Compound & Space group & Case & Method & Remark & Result \\
\hline
1T-PtS2 & P-3m1 & - & HSE06+D3(BJ) & - & polycrystalline shear modulus in the Voigt-Reuss-Hill approximation 54.26 GPa; E$_{Hill}$ 127.9 GPa; elastic stiffness c11 266.3 GPa; elastic stiffness c12 72.81 GPa; elastic stiffness c13 36.12 GPa; elastic stiffness c33 37.20 GPa \\
LiFeAl$_2$O$_6$ & C2/m & - & HISS & not the ground state & magnetic moment 0.30 μB/atom \\
ZrNbSb & I4/mmm & (001) surface plane, 7.4 Å thick film & mBEEF & - & density of electronic states g(E) within roughly 0.2 eV on either side of the Fermi level 0.578 states/eV per atom \\
SrGaSb & Pnma & (110) surface plane, 8.3 Å thick film & vdW-DF2 & doubtful: it includes the strain energy of another functional's geometry & surface energy 0.49 J/m^2 \\
Ba2Bi3SbO8 & Cm & - & HSE06+D3(BJ) & - & calculated band gap 3.72 eV \\
MnAl$_{12}$ & Im$\bar{3}$ & chromium-for-aluminum substitution, substitution level 1/24 & DFT (r2SCAN) & doubtful: the cells may be in different spin or electronic states, so their differences needn't come from the stated change & a 7.451 Å; mean dopant–neighbour distance over the 11 closest atoms 2.763 Å; change in average atomic volume 1.320 % \\
ordered Mg$_{0.25}$Hg$_{0.25}$Zn$_{0.5}$Se & I$\bar{4}$2m & iodine-for-selenium substitution, substitution level 1/16 & DFT-PBEsol & - & substitution energy 1.04 eV \\
CuBSSe & I2$_1$2$_1$2$_1$ & silicon-for-boron substitution, substitution level 1/10 & DFT (r2SCAN) & - & substitution energy 1.63 eV \\
VPd2Cu & Fmmm & Nb substituting for V, 1 in 8 & DFT-PBEsol & - & substitution energy -0.36 eV \\
U2O2Te & I4/mmm & neutral Te interstitial, 25-atom cell, from the pure elements & PET-OMat-S (machine-learned potential) & - & formation energy E$_f$ 0.58 eV \\
Yb2O2Se & P-3m1 & - & hybrid DFT (HSE06) & - & median photon energy of the optical transitions 8.416 eV \\
CaTlI$_3$ & P2$_1$/m & isolated sheet, 3-layer slab & rVV10 & - & EA 2.98 eV \\
MgCdZnSe$_3$ & P3m1 & - & PET-OMAD-S (machine-learned potential) & without LO-TO splitting & top zone-centre optical mode 294 cm^-1 \\
RbScS$_2$ & R3m & - & HISS & - & calculated band gap 3.43 eV \\
BaThP$_2$O$_8$ & C2/c & germanium-for-phosphorus substitution, substitution level 1/8 & DFT-PBEsol & - & net spin magnetisation per cell 1 μ_B; maximum site-projected spin moment 0.450 μ_B \\
Co$_2$Sn$_3$ & P6$_3$/mmc & (0001) surface plane, 6.3 Å thick film & DFT (r2SCAN) & - & average distance from each atom to its closest neighbor 2.498 Å; geometric slab thickness excluding atomic radii 4.318 Å; shortest nearest-neighbor distance 2.371 Å \\
Ca3TlN & Pm-3m & Na substituting for Ca, 1 in 24 & BEEF-vdW & - & substitution energy 1.17 eV \\
Ba$_2$AuO$_4$ & I4/mmm & (001) surface plane, 12.9 Å thick film & DFT (r2SCAN) & doubtful & work function Φ 3.07 eV \\
VAgGa & P4/nmm & Ta substituting for V, 1 in 8 & r2SCAN+rVV10 & - & substitution energy 0.51 eV \\
Mg$_{14}$NbBi & P$\bar{6}$m2 & neutral magnesium vacancy (next to 12 Mg), pure-element reservoirs, 48-atom supercell & PET-OMat-S (machine-learned potential) & - & formation energy E$_f$ 0.63 eV \\
ordered InP$_{0.5}$Sb$_{0.5}$ & P2$_1$/m & - & DFT-PBEsol & - & density of electronic states g(E) within roughly 0.2 eV on either side of the Fermi level 0.372 states/eV per atom \\
Nb$_5$Se$_4$ & I4/m & - & HSE12s & - & density of electronic states g(E) within roughly 0.4 eV on either side of the Fermi level 0.408 states/eV per atom \\
Nb$_2$Fe$_3$Al & P6$_3$/mmc & - & PET-OMat-S (machine-learned potential) & - & elastic stiffness c44 65.89 GPa; Γ-point frequency of the computational cell's topmost phonon branch 421.7 cm^-1; Poisson's ratio (Voigt–Reuss–Hill average) 0.290; polycrystalline longitudinal elastic wave velocity v$_l$ 6.247 km/s; aggregate shear-wave velocity V$_S$ 3.399 km/s; Debye temperature from elastic wave velocities 471.6 K \\
ZrWSi & Pnma & (100) surface plane, 10.4 Å thick film & MGGAC & - & calculated band gap 0.00 eV \\
WMo$_2$VS$_8$ & P$\bar{6}$m2 & neutral sulfur vacancy (site 4 of 4), 36-site supercell & DFT-PBEsol & - & density of electronic states g(E) within roughly 0.4 eV on either side of the Fermi level 0.178 states/eV per atom; spin polarisation near the Fermi level 8.42 %; net spin magnetisation per cell 1.288 μ_B; maximum site-projected spin moment 0.450 μ_B \\
ordered W$_{0.875}$Mo$_{0.125}$ & Im$\bar{3}$m & neutral molybdenum vacancy, 32-atom cell, W-rich growth conditions & DFT-PBEsol & doubtful & formation energy E$_f$ 3.46 eV \\
MgAg$_2$SnSe$_4$ & I$\bar{4}$ & lead-for-silver substitution (site 2 of 2), substitution level 1/8 & DFT (r2SCAN) & - & a 6.225 Å; length of lattice vector c 11.68 Å; mean dopant–neighbour distance over the 4 closest atoms 2.938 Å; change in average atomic volume 3.173 % \\
Ti$_2$WCo$_3$AlGe$_2$ & Pm & - & DFT (LDA) & - & density of electronic states g(E) within roughly 0.4 eV on either side of the Fermi level 0.856 states/eV per atom; maximum site-projected spin moment 0.000 μ_B \\
CaV$_2$O$_5$ & P2$_1$/m & hydrogen-for-oxygen substitution (next to 3 V), substitution level 1/20 & PBEsol+DMFT & - & largest lasting magnetic moment of any d shell in the paramagnetic regime 1.382 μ_B; maximum short-time (τ = 0) d-shell moment 1.879 μ_B \\
Sr4YSe5 & I4/m & neutral Sr vacancy, 30-atom cell, from the pure elements & PET-OMat-S (machine-learned potential) & - & formation energy E$_f$ 1.45 eV \\
Hf$_4$N$_5$ & I4/m & phosphorus-for-nitrogen substitution (4-fold site), substitution level 1/20 & DFT-PBEsol & - & substitution energy 2.38 eV \\
NbCr6Sn3Ge3 & P3m1 & - & DFT-PBEsol & - & density of electronic states g(E) within roughly 0.4 eV on either side of the Fermi level 1.102 states/eV per atom \\